Q: What does GGA-PBEsol give for the ruthenium germanide RuGe (P6$_3$/mmc, no. 194) (started as NiAs type)?
A: The formation enthalpy is -0.13 eV/atom.

Q: What does GGA-PBEsol give for Ba2MgCrO6 (P4/mmm)?
A: The formation enthalpy is -2.34 eV/atom.

Q: What does rVV10 give for ZrPtAs$_2$Br$_2$ (Pm, no. 6)?
A: The formation enthalpy is -0.74 eV/atom.

Task: estimate the r²SCAN result for the sodium vanadium fluoride Na$_2$VF$_6$ (P$\bar{3}$m1, no. 164) (remark: doubtful: it includes the strain energy of another functional's geometry).
Answer: formation enthalpy -3.07 eV/atom

Q: What does r²SCAN give for ordered Zn$_2$Ge$_{0.5}$Si$_{0.5}$O$_4$ (I$\bar{4}$, no. 82) (remark: doubtful: it includes the strain energy of another functional's geometry)?
A: The formation enthalpy is -1.98 eV/atom.

Task: estimate the GGA-PBE result for a sheet of SnO.
Answer: formation enthalpy -1.23 eV/atom

Task: estimate the PET-OMat-S (machine-learned potential) result for WSeTe (P$\bar{6}$m2, no. 187) (remark: doubtful: it includes the strain energy of another functional's geometry).
Answer: formation enthalpy -0.27 eV/atom

Task: estimate the r²SCAN result for Ta2NbPN2 (Pm).
Answer: formation enthalpy -0.99 eV/atom

Q: What does WC give for ordered AlP$_{0.375}$As$_{0.625}$ (Cm, no. 8) (Cm order with 33% unlike pairs) (remark: doubtful: it includes the strain energy of another functional's geometry)?
A: The formation enthalpy is -0.50 eV/atom.

Q: What does PBE+D3 give for Na4PNBr2 (P3m1) (remark: doubtful: it includes the strain energy of another functional's geometry)?
A: The formation enthalpy is -0.95 eV/atom.

Q: What does GGA-PBEsol give for La2TaNbO8 (P2)?
A: The formation enthalpy is -3.27 eV/atom.

Q: What does PBE+D3 give for ordered GaTe$_{0.25}$Se$_{0.25}$S$_{0.5}$ (P3m1, no. 156)?
A: The formation enthalpy is -0.59 eV/atom.